formula & space group & functional & result \\
\hline
WCrIr6 & P-6m2 & r²SCAN & B$_{0}$ 345 GPa \\
La$_{3}$Y & Cmmm, orthorhombic & r²SCAN & heat of formation 0.02 eV per atom \\